- hexagonal lanthanum oxide (P-3m1), La-site Fe (FeLa), spin-5/2 defect with charge 0 in a roughly C_3v configuration: HSE06 net spin on all the Fe atoms 4.19 electrons, net spin on all the La atoms 0.03 electrons, net spin on all the O atoms 0.78 electrons